DFT results

Co [P6$_{3}$/mmc], free-standing 1.34 nm diameter [0001] nanowire, 54 atoms per repeat / r²SCAN on rescaled PBEsol geometries (remark: a lower magnetic state may have been missed) / maximum atomic magnetic moment: 1.98 μB / min. on-site moment μ$_{min}$ (negative if antiparallel to μ$_{max}$): 1.78 μB / sum of local magnetic moments per 54-atom cell: 101.1 μB